* Ti$_{2}$MnCo$_{3}$ (Cmmm): r²SCAN absorption of a small sphere in water (400 to 700 nm) 7.4 μm²/μm³, absorption of a small sphere in water (700 to 1350 nm) 4.0 μm²/μm³
* C$_{12}$H$_{14}$Br$_{2}$N$_{2}$O$_{4}$Zn (P-1): r2SCAN+rVV10 shifted to the HSE06 gap refractive index at 589 nm (at 54° from a) 1.77, refractive index at 589 nm (at 34° from c) 1.81, refractive index at 589 nm (at 25° from b) 1.88
* YZr$_{3}$ (Pmmn): r²SCAN interband ε2 (3 eV) 15, interband ε2 (5 eV) 5.8
* Pt$_{3}$CuAg$_{2}$ (P-3m1): r²SCAN energy of formation -0.11 eV/atom
* CaS2O6 (R3): r2SCAN+rVV10 shifted to the HSE06 gap onset of direct absorption at 1 per μm 7.44 eV, calculated onset above band gap 0.27 eV, onset of direct absorption at 10 per μm 7.58 eV, direct absorption at 589 nm 0.00 per μm, efficiency of an ideal solar cell 0.5 μm thick by direct absorption 0.0 %
* RbAuS (Cmcm): r2SCAN+rVV10 bulk modulus 21 GPa
* TlSr4Fe2O9 (Fmm2): r2SCAN+U calculated band gap with spin-orbit coupling 0.00 eV
* Ga$_{2}$VI$_{8}$ (C2/m): r2SCAN+U+rVV10 volume 38.4 Å³/atom
* ScFeZn$_{11}$ (C2/m): r²SCAN elastic constant (C46) -4.3 GPa
* Hf$_{2}$Ru$_{5}$SiB$_{2}$ (P4/mbm): r²SCAN elastic constant (C11) 462 GPa, elastic constant (C12) 205 GPa, elastic constant (C13) 151 GPa, elastic constant (C33) 497 GPa, elastic constant (C44) 123 GPa, elastic constant (C66) 167 GPa
* CaLaPdPt (F-43m): r²SCAN energy of formation -0.93 eV/atom
* Y$_{3}$Mg$_{2}$Pt$_{3}$In (Amm2): r²SCAN permittivity at 633 nm (ε1) -0.92, permittivity at 633 nm (ε2) 15
* Y$_{3}$PdPtAgIn$_{3}$ (P-6): r²SCAN energy of formation -0.86 eV/atom
* Ta$_{5}$VRu$_{6}$ (Immm): r²SCAN states at the Fermi level per eV per atom of its element (Ta 5d) 0.48, states at the Fermi level per eV per atom of its element (V 3d) 1.06, states at the Fermi level per eV per atom of its element (Ru 4d) 0.44
* Sc$_{3}$Ge$_{2}$ (R-3): r²SCAN interband ε2 (0.5 eV) 38, interband ε2 (0.75 eV) 25, interband ε2 (1 eV) 25, interband ε2 (1.25 eV) 19, interband ε2 (1.5 eV) 23, interband ε2 (2 eV) 18
* Sc$_{3}$Ru$_{2}$Ge (P4/mmm): r²SCAN width of hyperbolic range 0.00 eV, mean interband ε2 from 800 to 2500 nm 26